Simulation summary

Q: What does LC-ωPBE-D3(BJ)/SMD//B3LYP-D4 with no outer waters give for the reaction [Zn(H2O)6]²⁺ + C2H8N2 ⇌ [Zn(C2H8N2)(H2O)4]²⁺ + 2 H2O in aqueous solution (ligand, in any protonation state: ethylenediamine) (remark: the same calculation in ωB97M-V/SMD missed its lab check; the method's mean absolute error on like measurements is 8.8 log units)?
A: The log10 of the binding constant at 25 °C is 13.6.

Q: What does PBE0-D3(BJ)/SMD//B3LYP-D4 with no outer waters give for the reaction [Au(H2O)4]³⁺ + C2H8N2 ⇌ [Au(C2H8N2)(H2O)2]³⁺ + 2 H2O in aqueous solution (ligand, in any protonation state: ethylenediamine) (remark: the same calculation in ωB97M-V/SMD missed its lab check; the method's mean absolute error on like measurements is 8.8 log units)?
A: The log10 of the binding constant at 25 °C is 50.0.

Q: What does PBE0-D3(BJ)/SMD//B3LYP-D4 with no outer waters give for the aqueous equilibrium [In(HO2)2(H2O)5]⁺ + HO2⁻ ⇌ [In(HO2)3(H2O)3] + 2 H2O (ligand, in any protonation state: peroxide) (remark: the same calculation in ωB97M-V/SMD missed its lab check; the method's mean absolute error on like measurements is 8.8 log units)?
A: The log10 of the binding constant at 25 °C is 16.8.

Task: estimate the ωB97M-V/SMD//B3LYP-D4 with no outer waters result for the reaction of [Ni(H2O)6]²⁺ with C3H3NS in water to give [Ni(C3H3NS)(H2O)5]²⁺ and H2O (ligand, in any protonation state: thiazole) (remark: this method missed its lab check; the method's mean absolute error on like measurements is 8.1 log units).
Answer: log10 of the binding constant at 25 °C 2.6 and standard Gibbs energy of reaction at 25 °C -14.7 kJ/mol

Task: estimate the PBE0-D3(BJ)/SMD//B3LYP-D4 with 12 explicit outer waters result for the aqueous equilibrium [Y(H2O)8]³⁺ + Cl⁻ ⇌ [YCl(H2O)7]²⁺ + H2O (remark: the same calculation in ωB97M-V/SMD missed its lab check; the method's mean absolute error on like measurements is 2.2 log units; a species may have a lower form).
Answer: log10 of the binding constant at 25 °C -1.0

Q: What does r2SCAN-D4/SMD//B3LYP-D4 with no outer waters give for the aqueous equilibrium [Ce(H2O)8]³⁺ + C6H5O7³⁻ ⇌ [Ce(C6H5O7)(H2O)6] + 2 H2O (ligand, in any protonation state: citrate) (remark: the same calculation in ωB97M-V/SMD missed its lab check; the method's mean absolute error on like measurements is 8.8 log units; Ce's f orbital was held fixed, which can move it by several kJ/mol)?
A: The log10 of the binding constant at 25 °C is 20.9.

Task: estimate the ωB97M-V/SMD//B3LYP-D4 with 12 explicit outer waters result for the binding of the HO2⁻ anion to [Cr(HO2)(H2O)5]²⁺ yielding [Cr(HO2)2(H2O)4]⁺ + H2O in water (ligand, in any protonation state: peroxide) (remark: this method missed its lab check; the method's mean absolute error on like measurements is 1.8 log units).
Answer: log10 of the binding constant at 25 °C 6.7 and standard Gibbs energy of reaction at 25 °C -38.4 kJ/mol

Task: estimate the ωB97M-V/SMD//B3LYP-D4 with 12 explicit outer waters result for the complexation reaction [Fe(C3H2O4)(H2O)4]⁺ + C3H2O4²⁻ → [Fe(C3H2O4)2(H2O)2]⁻ + 2 H2O in water (ligand, in any protonation state: malonate) (remark: this method missed its lab check; the method's mean absolute error on like measurements is 1.8 log units).
Answer: log10 of the binding constant at 25 °C 7.5 and standard Gibbs energy of reaction at 25 °C -42.7 kJ/mol

Q: What does LC-ωPBE-D3(BJ)/SMD//B3LYP-D4 with no outer waters give for the displacement of 2 H2O from [Ru(H2O)6]²⁺(aq) by C3H2O4²⁻(aq) to form [Ru(C3H2O4)(H2O)4](aq) (ligand, in any protonation state: malonate) (remark: the same calculation in ωB97M-V/SMD missed its lab check; the method's mean absolute error on like measurements is 8.8 log units)?
A: The log10 of the binding constant at 25 °C is 15.9.

Task: estimate the ωB97M-V/C-PCM//B3LYP-D4 with no outer waters result for the complexation reaction [In(H2O)6]³⁺ + C4H5NO4²⁻ = [In(C4H5NO4)(H2O)4]⁺ + 2 H2O in water (ligand, in any protonation state: iminodiacetate) (remark: the same calculation in ωB97M-V/SMD missed its lab check).
Answer: log10 of the binding constant at 25 °C 44.9

Task: estimate the LC-ωPBE-D3(BJ)/SMD//B3LYP-D4 with no outer waters result for the aqueous equilibrium [Cu(H2O)4]⁺ + C7H5N2⁻ ⇌ [Cu(C7H6N2)(OH)] + 3 H2O (ligand, in any protonation state: benzimidazole) (remark: the same calculation in ωB97M-V/SMD missed its lab check; the method's mean absolute error on like measurements is 8.8 log units).
Answer: log10 of the binding constant at 25 °C 20.4

Task: estimate the LC-ωPBE-D3(BJ)/SMD//B3LYP-D4 with no outer waters result for the aqueous equilibrium [VOF4]²⁻ + F⁻ ⇌ [VOF5]³⁻ (remark: the same calculation in ωB97M-V/SMD missed its lab check; the method's mean absolute error on like measurements is 8.8 log units).
Answer: log10 of the binding constant at 25 °C -2.8

Task: estimate the PBE0-D3(BJ)/SMD//B3LYP-D4 with no outer waters result for [Co(H2O)6]³⁺(aq) + Cl⁻(aq) ⇌ [CoCl(H2O)5]²⁺(aq) + H2O (remark: the same calculation in ωB97M-V/SMD missed its lab check; the method's mean absolute error on like measurements is 8.8 log units).
Answer: log10 of the binding constant at 25 °C 15.7

Task: estimate the PBE0-D3(BJ)/SMD//B3LYP-D4 with 12 explicit outer waters result for the aqueous equilibrium [Fe(CN)5(H2O)]³⁻ + CN⁻ ⇌ [Fe(CN)6]⁴⁻ + H2O (ligand, in any protonation state: cyanide) (remark: the same calculation in ωB97M-V/SMD missed its lab check; the method's mean absolute error on like measurements is 2.2 log units; a species may have a lower form).
Answer: log10 of the binding constant at 25 °C 9.9

Q: What does LC-ωPBE-D3(BJ)/SMD//B3LYP-D4 with no outer waters give for the ligand substitution [Ga(H2O)6]³⁺ + C6H5O3⁻ → [Ga(C6H5O3)(H2O)4]²⁺ + 2 H2O in water (ligand, in any protonation state: maltolate) (remark: the same calculation in ωB97M-V/SMD missed its lab check; the method's mean absolute error on like measurements is 8.8 log units)?
A: The log10 of the binding constant at 25 °C is 27.5.

Task: estimate the r2SCAN-D4/SMD//B3LYP-D4 with no outer waters result for F⁻ binding to [CoF2(H2O)4]⁺ in water (giving [CoF3(H2O)3] + H2O) (remark: the same calculation in ωB97M-V/SMD missed its lab check; the method's mean absolute error on like measurements is 8.8 log units).
Answer: log10 of the binding constant at 25 °C 16.9